First-principles data

Formula; System; Theory; Remark; Transition level above valence band of amorphous La2O3 (0/-1) [eV]
V_O with added F near the a-La2O3/a-SiO2 interface; in the amorphous La2O3, 3.1 Å away from interface 1; HSE06 hybrid DFT; "one site in one model; the glass itself may hold the carrier; a lower electronic state wasn't relaxed; this method missed its lab check"; 4.42